First-principles data

Formula  System  Method  Remark  Reaction energy (each species adsorbed separately) [eV]
*MoCl4 + *SiH3 → *MoCl3 + *SiH3Cl on Si-terminated tetragonal-phase MoSi2(112)  -  rev-vdW-DF2  this method puts whole depositions too far uphill  -0.93
CH2CCHCH* → CH2CCHC* + H* step on the Si-terminated PtSi(011) slab (axes b < a < c)  -  optB88-vdW//rev-vdW-DF2  not checked against measurements  1.20
adsorbed Al(CH3)2ClI + adsorbed Cu → adsorbed Al(CH3)ClI + adsorbed Cu(CH3) on Al-terminated θ-CuAl2(001)  -  rev-vdW-DF2  this method puts whole depositions too far uphill; the surface itself rearranges  -0.13
CH3CH2OH* → CH3CH2O* + H* on Rh(111) precovered with 6.0 Cl/nm²  1.01 nm² cell  rev-vdW-DF2  not checked against measurements  0.41